Within PET-OMAD-S (machine-learned potential), Pt2YSrP2 in #164 is found to have a bulk modulus of 101 GPa.

Al2Cu2Ni in #8 was studied in MACE-MPA-0 (machine-learned potential), where its bulk modulus equals 132 GPa.

Within hybrid DFT (HSE06), AsP3 in #146 is found to have a bulk modulus of 43 GPa.

SnCdAg2S2Se2 in #1 was studied in PET-OMAD-S (machine-learned potential), where its bulk modulus equals 52 GPa.